Compound  Symmetry  Theory  Result
Cs₆AgAu₂I₃  C2/m, #12  r2SCAN+rVV10  field gradient Vzz (Ag) -0.43 ×10²¹ V/m²; field gradient's asymmetry (Ag) 0.13
YNi₂Al₃  P6/mmm, #191  r²SCAN  reflectance (450 nm) 41 %; reflectance (550 nm) 51 %; reflectance (633 nm) 47 %; reflectance (650 nm) 47 %